First-principles data

hydroxyl-covered monoclinic HfO₂(1̄11) with OH densities of 2.3 nm⁻² (terminal) and 2.3 nm⁻² (bridging), surface Hf atom (bonded to 6 O and H; 1.6 Å below the adsorbate-free surface's top heavy atom; one of 2 alike) beside intact adsorbed SiH3(NiPr2), coverage = 0.76/nm2; HSE06 ΔSCF on r2SCAN+rVV10 geometries (remark: its lab check passed, but had no case like this; less sure for a transition metal in a compound); core-level Hf 4f7/2 binding-energy shift (relative to the substrate's own line): 0.06 eV